Computed values

Within r²SCAN, H_i in low-density a-InGaZnO<sub>4</sub> (ρ = 5.24 g/cm³) (charge: -1, geometry: hydroxyl, O–Ga: 1.85 Å, O–Zn: 2.04 Å, H to next O: 1.81 Å) (remark: a learned potential made the glass; this method's wavenumbers just missed their lab check) is found to have a harmonic O-H stretching frequency of 3358 cm-1, an O-H bond length of 0.984 Å and a Bader charge of H of 0.62 e.
Within r²SCAN on HSE06 geometries, a complex of a substitutional Al dopant and a substitutional N dopant (Al<sub>Si</sub>–N<sub>Si</sub>) in silicon-I (charge -1, spin 1/2, about Cs symmetry, nucleus: Si with 3 Si at 2.33 Å, with the most spin) (remark: the isotropic part lacks core polarization) is found to have an A<sub>iso</sub>(²⁹Si) of -294 MHz and a ²⁹Si dipolar hyperfine coupling T (A∥ = a<sub>iso</sub> + 2T) of -57.6 MHz.
Within RPBE, the Ta monomer at an A step (square microfacet) on Ru(0001) is found to have an energy change on moving from the terrace to the foot of the step of -1.131 eV.
Within rev-vdW-DF2, a single Rh adatom on α-cristobalite SiO2(101) with 2.4 OSiMe3 and 2.4 OH per nm² (unreacted with the surface) (remark: the same calculation in r2SCAN+rVV10 missed its lab check; an atom lies within the surface; rests on an intact structure that is metastable against reacting with the surface) is found to have a binding energy relative to the free atom (positive = bound) of 1.90 eV.
A complex of a substitutional Al impurity at the Hf site and an interstitial H atom (Al<sub>Hf</sub>–H<sub>i</sub>) in HfO<sub>2</sub> (hafnia) [Pca2<sub>1</sub>] (minimum-energy configuration at every charge state) was studied in HSE06 (remark: not checked against measurements), where its relaxation volume in charge state 0 equals -0.8 Å3, its strain derivative of the formation energy in charge state 0 under tensile biaxial strain in the (001) plane equals 35 meV/% and its ∂E<sub>form</sub>/∂ε for [100] uniaxial loading with free lateral relaxation, tensile strain positive, charge 0 equals -58 meV/%.